Computed values

Within DFT (PBEsol), hexagonal BaAu5 (space group P6/mmm, No. 191) is found to have a density of states within about 0.2 eV of the Fermi level of 0.426 states/eV per atom, a Drude plasma energy (mean over directions) of 5.196 eV, a Drude plasma energy (in the basal plane) of 4.046 eV, a Drude plasma energy (along c) of 6.946 eV, a resistivity times mean free path, ρλ (mean over directions) of 14.36 10⁻¹⁶ Ω m² and a resistivity times mean free path, ρλ (in the basal plane) of 19.48 10⁻¹⁶ Ω m².
Within DFT (PBEsol), orthorhombic HfZrTi2N2 (space group Amm2, No. 38) is found to have a density of states within about 0.2 eV of the Fermi level of 0.490 states/eV per atom, a shear modulus (Hill average) of 112.9 GPa, a Young's modulus (Hill average) of 286.3 GPa, a Drude plasma energy (mean over directions) of 3.697 eV, a resistivity times mean free path, ρλ (mean over directions) of 14.45 10⁻¹⁶ Ω m² and a Poisson's ratio (Hill average) of 0.268.